| compound | system | functional | remark | ε(+5/+4) − E_VBM of bixbyite In₂O₃ [eV] |
|---|---|---|---|---|
| C-for-O substitution in the near-interface region of an a-Al₂O₃/bixbyite In₂O₃(001) stack | depth into In₂O₃ (bixbyite) from interface 1: 6.2 Å | TASK | one site in one model; a metastable level in HSE06; the defect moves or rebonds away from this site; a nearby site is lower; a lower state of another sort isn't counted; includes a wider rearrangement of the stack; an unsure charge correction; the same calculation in HSE06 missed its lab check | 0.87 |